DFT results

Crystal; Space group; System; Functional; Remark; C_Q(¹¹B) [MHz]; net spin within the atom's Voronoi cell [electrons]; Spin-up minus spin-down s occupation in the atom's PAW sphere [electrons]; PAW-sphere p spin population of the atom [electrons]
BN; F-43m; defect pair of C incorporated on the B sublattice and H at an interstitial site, charge -1, spin 1/2, about Cs symmetry, nucleus: B with 4 N at 1.54 to 1.57 Å, 2.43 Å from the atom with the most spin, mean of 2 alike; HSE06 hybrid DFT; this charge is never the stable one; -0.14; 0.021; 0.003; 0.010